Calculated properties

formula  case  method  remark  result
the reaction Ni(CH3)Cl* → NiCl* + CH3* on Al-terminated NiAl(100)  -  RPBE//rev-vdW-DF2  this method puts whole depositions too far uphill  ΔEr (each adsorbed species calculated separately) -0.27 eV
reaction Al(C₂H₅)₃Cl* + RuCl₃* → Al(C₂H₅)₂Cl* + Ru(C₂H₅)Cl₃* on the Al/Ru-terminated RuAl(110) surface  -  rev-vdW-DF2  this method puts whole depositions too far uphill; a bond is so stretched that an adsorbate may be little more than its pieces  ΔEr (each adsorbed species calculated separately) -1.65 eV
bare RuO2(110)  etch step *Ru + *OH + HCl(g) → *Ru-Cl + H2O(g) (HCl turning OH into H2O; once the site has reacted with 1 HCl), 1.18 nm² cell  rev-vdW-DF2//r2SCAN+rVV10  not checked against measurements; its electronic state is in doubt; r2SCAN+rVV10's magnetism here may be an artefact  energy change of reaction, separated reactants to products after desorption 0.75 eV; energy of the separated products relative to the separated reactants, at the most favourable site found -0.24 eV; energy change from the separated reactants to the products as adsorbed, desorption not included -1.48 eV
Hf(N(CH₃)₂)4(NH₂)(ads) → Hf(N(CH₃)₂)4(ads) + NH₂(ads) on the Hf/N-terminated HfN(100) surface  -  r2SCAN+rVV10//rev-vdW-DF2  this method puts whole depositions too far uphill  ΔEr (each adsorbed species calculated separately) 0.74 eV